Formula  Space group  Case  Theory  Result
BaScSiF  P4/nmm  -0.75% biaxial strain in the (100) plane  HSE06  lowest q = 0 optical phonon frequency ν_opt (minus sign if imaginary) 62.90 cm⁻¹
Nb4N2PAs  P-6m2  -  MACE-MPA-0 (machine-learned potential)  lowest q = 0 optical phonon frequency ν_opt (minus sign if imaginary) 99.78 cm⁻¹
Ag3Rb3Sb2  R-3m  -  PBEsol  lowest q = 0 optical phonon frequency ν_opt (minus sign if imaginary) 41.53 cm⁻¹; orientationally averaged electronic relative permittivity εr,∞ 8.185; static refractive index n(0) averaged over directions 2.861
ZnHgMg2Te4  Pmm2  -  r2SCAN  lowest q = 0 optical phonon frequency ν_opt (minus sign if imaginary) 26.10 cm⁻¹